harmonic transition-state theory on r²SCAN+rVV10//rev-vdW-DF2 run on loss of one H atom from adsorbed (CH3)2NNH2 to the Pt(111) surface, leaving CH3N(CH3)NH* and H* (remark: the same calculation in rev-vdW-DF2 missed its lab check on barriers) finished: log10 of the forward rate constant in s⁻¹ (200 °C) = 4.7, log10 of the forward rate constant in s⁻¹ (300 °C) = 6.0, log10 of the forward rate constant in s⁻¹ (400 °C) = 6.9, log10 of the backward rate constant in s⁻¹ (300 °C, per site at unit coverages) = 3.4, log10 of the reaction probability per collision from the gas (300 °C) = 0.0
r²SCAN with HSE06 band edges run on Si2CN4 (Aea2), substitutional tantalum on the silicon site (remark: such peaks were too low in GaN; this method missed its lab check on levels) finished: emission peak if radiative (hole capture at charge 0) = 2.36 eV